## trigonal ZnIn₂Se₄ in P-3m1, trigonal
Boltzmann equation in r²SCAN+rVV10 results
ratio of coherence conductivity κc to total lattice thermal conductivity κL at 300 K (BTE with the r2SCAN functional): 3.11 %
κL anisotropy (max/min) at 300 K from the r²SCAN phonon BTE: 6.91
minimum over directions of the lattice thermal conductivity (LTC) at 300 K using r²SCAN with a dispersion correction: 0.71 W/(m·K)
mean phonon Γ/ω (r2SCAN+vdW, 300 K): 3.4 %
orientation-averaged phonon thermal conductivity at 300 K from r²SCAN Boltzmann transport calculations: 3.50 W/(m·K)